r2SCAN meta-GGA run on ScNi₄P₂ (#136) finished: bulk modulus B = 194 GPa
r2SCAN meta-GGA run on Y2O2(CO3) (Ama2) finished: bulk modulus B = 139 GPa
r2SCAN meta-GGA run on Mg₃Ir₂Al (#227) finished: bulk modulus B = 116 GPa
r2SCAN meta-GGA run on Ba2SrMoO6 (P21/c) finished: bulk modulus B = 111 GPa
r2SCAN meta-GGA run on Ti₈C₃N₄ (#12) finished: bulk modulus B = 256 GPa
r2SCAN meta-GGA run on MgZnSeS (#160) finished: bulk modulus B = 62 GPa
r2SCAN meta-GGA run on BeSeO₃·H₂O (#19) finished: bulk modulus B = 28 GPa
r2SCAN meta-GGA run on Ca₅Al₂N₄ (#64) finished: bulk modulus B = 75 GPa
r2SCAN meta-GGA run on BaGa₂SiS₆ (#1) finished: bulk modulus B = 37 GPa
r2SCAN meta-GGA run on Ti₃TaPd₂ (#123) finished: bulk modulus B = 160 GPa
r2SCAN meta-GGA run on Zr₅Fe₄Ag (#123) finished: bulk modulus B = 120 GPa
r²SCAN+rVV10 run on vacancy-ordered double perovskite cesium hexachlorostannate(IV) finished: bulk modulus B = 16 GPa
r2SCAN meta-GGA run on Zr2Pd2CuAuIn2 (P-4m2) finished: bulk modulus B = 142 GPa
r2SCAN meta-GGA run on LaCu2GaSi (P4/nmm) finished: bulk modulus B = 104 GPa
r2SCAN meta-GGA run on TiVZn₆ (#123) finished: bulk modulus B = 107 GPa
r2SCAN meta-GGA run on SrSc2(SeO3)4 (P-1) finished: bulk modulus B = 46 GPa
r2SCAN meta-GGA run on CaCo₂GeAs (#107) finished: bulk modulus B = 91 GPa
r²SCAN+rVV10 run on C₈H₂₂I₄N₂Pb (#14) finished: bulk modulus B = 12 GPa
r2SCAN meta-GGA run on Sr₃Mn₂N₄ (#52) finished: bulk modulus B = 88 GPa
r2SCAN meta-GGA run on Zr₂Co₃Si (#194) finished: bulk modulus B = 195 GPa
r²SCAN+rVV10 run on BaCoSi (#129) finished: bulk modulus B = 33 GPa
r2SCAN meta-GGA run on Ti₄SnP₂S (#187) finished: bulk modulus B = 122 GPa
r2SCAN meta-GGA run on Ta6MnGa (Pm-3) finished: bulk modulus B = 184 GPa
r2SCAN meta-GGA run on Zr₃IrGa₃Ge₂ (#189) finished: bulk modulus B = 139 GPa